When a Ca-on-Al substitution in sapphire (Al$_{2}$O$_{3}$) (charge +1, spin 1, about C1 symmetry, nucleus: O with 3 Al at 1.86 to 1.95 Å, 1 O at 2.14 Å and 1 Ca at 2.16 Å, 2.14 Å from the atom with the most spin) is calculated with PBEsol on HSE06 geometries, the isotropic hyperfine parameter a for ¹⁷O is -20.8 MHz, the anisotropic ¹⁷O hyperfine coupling constant b (A∥ = a + 2b) is -29.4 MHz, the ¹⁷O quadrupole coupling constant is -4.83 MHz and the net spin within the atom's Voronoi cell is 0.364 electrons. When a W–La defect pair ($\mathrm{W_{Hf}}$–$\mathrm{La_{Hf}}$) in baddeleyite-type HfO$_{2}$ (charge 0, spin 1/2, about C1 symmetry, nucleus: O with 3 Hf at 2.09 to 2.39 Å, 1 W at 2.17 Å and 1 O at 2.32 Å, 2.17 Å from the atom with the most spin) is calculated with DD-PBE0 on HSE06 geometries, the isotropic hyperfine parameter a for ¹⁷O is -0.24 MHz, the anisotropic ¹⁷O hyperfine coupling constant b (A∥ = a + 2b) is -3.22 MHz and the net spin within the atom's Voronoi cell is 0.025 electrons.